Within RPBE ΔSCF on r2SCAN+rVV10 geometries, an I atom (bonded to 3 W of the surface) of reacted HI (split into I (on W) and H (on W)) on clean W(110) surface (coverage 0.88 × 10¹⁴ cm⁻²) (remark: not checked against measurements; other products may be lower) is found to have a BE(I 3d5/2) + Φ(adsorbate-free surface) − BE(I 3d5/2, I bonded to H in HI gas) of -2.54 eV.
An I atom (bonded to Hf, and to Hf of the surface) of intact adsorbed HfI4 on fluorinated monoclinic HfO2(-111), with 18.3 F per nm² (coverage 0.76 per nm²) was studied in r2SCAN ΔSCF on r2SCAN+rVV10 geometries (remark: not checked against measurements; the surface is metastable, as it has a lower form; at best metastable, as a reacted form is lower; a bond of the surface opens), where its I 3d5/2 core-electron binding energy shift (ΔCEBE) relative to I bound to Hf in an isolated HfI4 molecule equals -0.86 eV, its initial-state term of ΔE_B(I 3d5/2) relative to I attached to Hf in HfI4 gas equals 0.19 eV and its final-state effect on the I 3d5/2 core-electron binding energy shift from I bonded to Hf in gaseous HfI4 equals -1.05 eV.